Calculated properties

tetragonal BaCa6Mg2 (P4/mmm), neutral Mg vacancy, 36-site supercell by PBEsol → average DOS within approximately ±0.4 eV of the Fermi level 1.252 states/eV per atom
tetragonal Mg6VCrO8 (P4/mmm), neutral Mg vacancy (site 1 of 3), 32-site supercell by r2SCAN+rVV10 → average DOS within approximately ±0.4 eV of the Fermi level 0.144 states/eV per atom, spin polarization ratio near the Fermi energy -45.14 %, net spin magnetisation per cell 1.011 Bohr magnetons, maximum local spin moment 2.814 Bohr magnetons
cubic AgSnBi (F-43m), substitutional Hg impurity at the Ag site, 1 out of 8 by HSE06 → average DOS within approximately ±0.4 eV of the Fermi level 0.315 states/eV per atom
rhombohedral Au3Zn (R-3m), substitutional Pt impurity at the Au site (next to 9 Au and 3 Zn), 8.33% Pt doping by r²SCAN (remark: doubtful) → average DOS within approximately ±0.4 eV of the Fermi level 0.332 states/eV per atom
1T-vanadium ditelluride, substitutional Ta impurity at the vanadium site, 1 out of 9 by rVV10 → average DOS within approximately ±0.4 eV of the Fermi level 0.821 states/eV per atom, spin polarization ratio near the Fermi energy 51.58 %, maximum local spin moment 1.403 Bohr magnetons
hexagonal dinickel germanide (Ni2Ge) (P63/mmc) by r²SCAN → average DOS within approximately ±0.4 eV of the Fermi level 0.547 states/eV per atom
tetragonal TiTaGe (I4/mmm) by PBEsol → average DOS within approximately ±0.4 eV of the Fermi level 0.608 states/eV per atom
WAlO4 (Cmmm), Ag substituting for W, 1 in 4 by GAM (remark: doubtful: a missing or small moment may come from starting with too little spin, or none) → average DOS within approximately ±0.4 eV of the Fermi level 0.063 states/eV per atom
AlIn7P2Sb6 (Pm) by PBEsol → average DOS within approximately ±0.4 eV of the Fermi level 0.073 states/eV per atom, ΔH_mix relative to Al4PSb3 (R3m) and In4PSb3 (R3m) 14.79 meV atom⁻¹
tetragonal Ba3Ti2S7 (I4/mmm), neutral Ti vacancy, 24-site supercell by PBEsol → average DOS within approximately ±0.4 eV of the Fermi level 0.626 states/eV per atom
trigonal Ba3Zr2TaO9 (P-3m1), neutral Zr antisite on the Ba site (site 2 of 2), 30-site supercell by SCAN+rVV10 → average DOS within approximately ±0.4 eV of the Fermi level 0.259 states/eV per atom
triclinic MgCu3Zn9 (P-1), neutral Zn vacancy (14-fold site), 26-site supercell by N12 → average DOS within approximately ±0.4 eV of the Fermi level 0.230 states/eV per atom
Ge10Si5C (P1), neutral Ge vacancy (site 10 of 10), 32-atom cell by HSE06 (remark: doubtful: the average over energy may be far from the value at the Fermi level itself, and can even change the other way) → average DOS within approximately ±0.4 eV of the Fermi level 0.053 states/eV per atom
tetragonal CrIr8 (I4/mmm) by r²SCAN → average DOS within approximately ±0.4 eV of the Fermi level 0.827 states/eV per atom
tetragonal Mg6GaSn (P4/mmm), neutral Mg vacancy (next to 4 Ga and 8 Mg), 32-site supercell by PBEsol → average DOS within approximately ±0.4 eV of the Fermi level 0.393 states/eV per atom
monoclinic MnPt5 (C2/m) by LDA (VWN) (remark: not the ground state) → average DOS within approximately ±0.4 eV of the Fermi level 1.157 states/eV per atom, spin polarization ratio near the Fermi energy 23.80 %, maximum local spin moment 3.656 Bohr magnetons